Simulation summary

tetragonal ordered CdSn0.5Si0.5As2 in I-4, #82 / r2SCAN+rVV10 / average atomic basin volume of cadmium from Bader analysis: 23.0 Å3 / average atomic basin volume of tin from Bader analysis: 24.7 Å3 / average atomic basin volume of silicon from Bader analysis: 13.5 Å3 / average atomic basin volume of arsenic from Bader analysis: 30.5 Å3
orthorhombic Au4AgCu2 in Pbam, #55 / r2SCAN meta-GGA / average atomic basin volume of copper from Bader analysis: 11.2 Å3 / average atomic basin volume of silver from Bader analysis: 16.5 Å3 / average atomic basin volume of gold from Bader analysis: 19.3 Å3
orthorhombic Sn2In2CsBr7 in Imm2, #44 / r2SCAN+rVV10 / average atomic basin volume of cesium from Bader analysis: 41.7 Å3 / average atomic basin volume of indium from Bader analysis: 30.2 Å3 / average atomic basin volume of tin from Bader analysis: 23.8 Å3 / average atomic basin volume of bromine from Bader analysis: 39.8 Å3
Co7Ni3 in Amm2 / r2SCAN meta-GGA / average atomic basin volume of cobalt from Bader analysis: 10.6 Å3 / average atomic basin volume of nickel from Bader analysis: 10.8 Å3
triclinic C14H34N4O4 in P-1, #2 / r2SCAN+rVV10 / average atomic basin volume of carbon from Bader analysis: 7.4 Å3 / average atomic basin volume of hydrogen from Bader analysis: 5.5 Å3 / average atomic basin volume of oxygen from Bader analysis: 16.0 Å3 / average atomic basin volume of nitrogen from Bader analysis: 16.7 Å3
orthorhombic GaScS3 in Pnma, #62 / r2SCAN meta-GGA / average atomic basin volume of scandium from Bader analysis: 10.1 Å3 / average atomic basin volume of gallium from Bader analysis: 12.6 Å3 / average atomic basin volume of sulfur from Bader analysis: 30.2 Å3
rhombohedral Fe6Ta7 in R-3m, #166 / r2SCAN meta-GGA / average atomic basin volume of tantalum from Bader analysis: 16.1 Å3 / average atomic basin volume of iron from Bader analysis: 13.3 Å3
LiTl3S2 in C2/m / r2SCAN+rVV10 / average atomic basin volume of lithium from Bader analysis: 3.7 Å3 / average atomic basin volume of thallium from Bader analysis: 31.6 Å3 / average atomic basin volume of sulfur from Bader analysis: 30.4 Å3
monoclinic PtHgCl6 in C2/c, #15 / r2SCAN+rVV10 / average atomic basin volume of mercury from Bader analysis: 21.4 Å3 / average atomic basin volume of platinum from Bader analysis: 14.1 Å3 / average atomic basin volume of chlorine from Bader analysis: 26.0 Å3
chloraluminite (AlCl3·6H2O) / r2SCAN+rVV10 / average atomic basin volume of aluminum from Bader analysis: 3.1 Å3 / average atomic basin volume of oxygen from Bader analysis: 17.0 Å3 / average atomic basin volume of hydrogen from Bader analysis: 1.8 Å3 / average atomic basin volume of chlorine from Bader analysis: 34.6 Å3
Ra4Pd in P2/m / r2SCAN+rVV10 / average atomic basin volume of radium from Bader analysis: 61.6 Å3 / average atomic basin volume of palladium from Bader analysis: 43.1 Å3
NiPt9Al2 in P4/mmm / r2SCAN meta-GGA / average atomic basin volume of nickel from Bader analysis: 10.0 Å3 / average atomic basin volume of platinum from Bader analysis: 17.2 Å3 / average atomic basin volume of aluminum from Bader analysis: 5.0 Å3
MgCo3B2 in P6422 / r2SCAN meta-GGA / average atomic basin volume of magnesium from Bader analysis: 5.3 Å3 / average atomic basin volume of cobalt from Bader analysis: 12.4 Å3 / average atomic basin volume of boron from Bader analysis: 8.3 Å3
Tutton's salt Tl2Fe(SO4)2·6H2O / r2SCAN+U / average atomic basin volume of thallium from Bader analysis: 31.1 Å3 / average atomic basin volume of iron from Bader analysis: 9.9 Å3 / average atomic basin volume of hydrogen from Bader analysis: 1.7 Å3 / average atomic basin volume of sulfur from Bader analysis: 3.6 Å3 / average atomic basin volume of oxygen from Bader analysis: 17.1 Å3
hexagonal Ir12Sc2Si7 in P-6, #174 / r2SCAN meta-GGA / average atomic basin volume of scandium from Bader analysis: 10.8 Å3 / average atomic basin volume of iridium from Bader analysis: 19.1 Å3 / average atomic basin volume of silicon from Bader analysis: 7.9 Å3
Pu2O2(CN2) in P-3m1 / r2SCAN meta-GGA / average atomic basin volume of plutonium from Bader analysis: 18.8 Å3 / average atomic basin volume of carbon from Bader analysis: 8.1 Å3 / average atomic basin volume of oxygen from Bader analysis: 13.1 Å3 / average atomic basin volume of nitrogen from Bader analysis: 17.6 Å3
PbSe in Pm-3m / r2SCAN+rVV10 / average atomic basin volume of lead from Bader analysis: 24.0 Å3 / average atomic basin volume of selenium from Bader analysis: 28.3 Å3
tetragonal Zn3TiMg2 in P4/mmm, #123 / r2SCAN meta-GGA / average atomic basin volume of magnesium from Bader analysis: 6.3 Å3 / average atomic basin volume of titanium from Bader analysis: 12.5 Å3 / average atomic basin volume of zinc from Bader analysis: 24.6 Å3
triclinic C9H19B10N in P-1, #2 / r2SCAN+rVV10 / average atomic basin volume of carbon from Bader analysis: 10.2 Å3 / average atomic basin volume of hydrogen from Bader analysis: 8.6 Å3 / average atomic basin volume of boron from Bader analysis: 5.9 Å3 / average atomic basin volume of nitrogen from Bader analysis: 16.4 Å3
Ca5Au2Ge in I4/mcm / r2SCAN meta-GGA / average atomic basin volume of calcium from Bader analysis: 16.6 Å3 / average atomic basin volume of gold from Bader analysis: 41.6 Å3 / average atomic basin volume of germanium from Bader analysis: 55.7 Å3
tetragonal Bi4Pd15Mg in P4/mmm, #123 / r2SCAN meta-GGA / average atomic basin volume of magnesium from Bader analysis: 5.6 Å3 / average atomic basin volume of palladium from Bader analysis: 17.1 Å3 / average atomic basin volume of bismuth from Bader analysis: 18.6 Å3
C10H10Cl2Cr2N2O6 in P21/c / r2SCAN+rVV10 / average atomic basin volume of nitrogen from Bader analysis: 12.4 Å3 / average atomic basin volume of hydrogen from Bader analysis: 4.7 Å3 / average atomic basin volume of chromium from Bader analysis: 7.7 Å3 / average atomic basin volume of carbon from Bader analysis: 10.3 Å3 / average atomic basin volume of oxygen from Bader analysis: 17.6 Å3 / average atomic basin volume of chlorine from Bader analysis: 30.7 Å3
monoclinic GaTl3Na2I6 in C2/m, #12 / r2SCAN+rVV10 / average atomic basin volume of sodium from Bader analysis: 10.4 Å3 / average atomic basin volume of thallium from Bader analysis: 33.4 Å3 / average atomic basin volume of gallium from Bader analysis: 24.6 Å3 / average atomic basin volume of iodine from Bader analysis: 50.9 Å3
orthorhombic Ni8FeSi2 in Immm, #71 / r2SCAN meta-GGA / average atomic basin volume of iron from Bader analysis: 10.1 Å3 / average atomic basin volume of nickel from Bader analysis: 11.2 Å3 / average atomic basin volume of silicon from Bader analysis: 10.4 Å3